DFT results

At the r²SCAN level, AgNpO4 [P2_1/c, monoclinic] shows a crystallographic density Dx of 8.19 g cm⁻³, an E_hull (compound itself excluded from the hull) of 40 meV per atom and a cohesive energy of 5.10 eV atom⁻¹.
At the r2SCAN+rVV10 level, Na3InGa2O6 [C2/m, monoclinic] shows a modulus of rigidity of 78 GPa and a modulus of elasticity of 194 GPa.
At the r²SCAN level, Re2B3 [R-3m, rhombohedral] shows a bulk modulus of 347 GPa.
According to r²SCAN, Y4Si2O7S3 [I4_1/amd, tetragonal] has a total magnetic moment per atom of 0.00 μ_B/atom.
At the HSE level, Bi2OF4 [C2/c, monoclinic] shows a calculated minimum vertical gap between the valence and conduction bands of 5.83 eV.
According to r²SCAN, Ni6ZnSnN2 [P4/mmm] has a crystallographic density Dx of 8.59 g cm⁻³, an E_hull (compound itself excluded from the hull) of 38 meV per atom, a cohesive energy of 4.33 eV atom⁻¹ and a density of states at the Fermi level of 0.34 per eV per atom.
At the r²SCAN level, Li2B6C15N3 [P-62m, hexagonal] shows a modulus of rigidity of 89 GPa and a modulus of elasticity of 217 GPa.
At the HSE06, as a correction to r2SCAN+rVV10 level, a (110) slab of Ag2HgSnSe3S [Cm, monoclinic] shows a HSE06 ionization potential of the most stable surface of 5.79 eV and a HSE06 electron affinity of 5.19 eV.
At the the study of a defect (r2SCAN, against HSE06's band edges) level, O vacancy in BaCaTiO4 [P21/c] shows an oxygen vacancy formation energy (oxygen-poor limit, EF at midgap) of -0.87 eV.
At the r²SCAN level, PdCu3 [P63/mmc] shows an enthalpy of formation of -0.09 eV atom⁻¹.
At the r2SCAN+rVV10 level, Fe2Ga2S5 [P-3m1] shows a mean atomic volume of 18.9 Å³/atom.
According to r²SCAN, Ti20Si5B32 [P-62m, hexagonal] has a bulk modulus of 228 GPa.
According to evGW0, CaMgAl4C4 [P-3m1, trigonal] has a calculated band gap Eg of 2.08 eV.
At the r²SCAN level, a (110) slab of ZrSn3O8 [P-42_1m, tetragonal] shows an ionization potential of 7.61 eV.
According to r2SCAN+rVV10, MgTe [P4/nmm] has a modulus of rigidity of 12 GPa and a modulus of elasticity of 28 GPa.
At the r²SCAN level, Ge3Si [P3m1] shows a mean atomic volume of 22.1 Å³/atom.